{"compound": "monoclinic lithium iron silicate", "space_group": "P21/c", "method": "r²SCAN+U", "ΔE_hull [meV/atom]": 0.0, "ρ [g cm⁻³]": 3.22}
{"compound": "Hg3UTe2Cl6", "space_group": "P21/c", "lab value": "Hg3UTe2Cl6 (monoclinic): density 5.929 g/cm³ (153 K, X-ray density)", "method": "r²SCAN+rVV10", "ΔE_hull [meV/atom]": 0.0, "cohesive energy Ec [eV/atom]": 3.02, "ρ [g cm⁻³]": 5.94, "ΔHf (incl. SOC) [eV/atom]": -1.259}